AM05 predicts that orthorhombic Cs2PdH3Cl in Amm2 has an orientationally averaged effective hole mass (harmonic average) of 1.344 m_e.

LDA predicts that tetragonal FePdPt2 in P4/mmm (-0.75% uniaxial deformation along [110]) has a DOS within ~0.2 eV of EF of 1.212 states/eV per atom and a maximum local spin moment of 3.074 μ_B.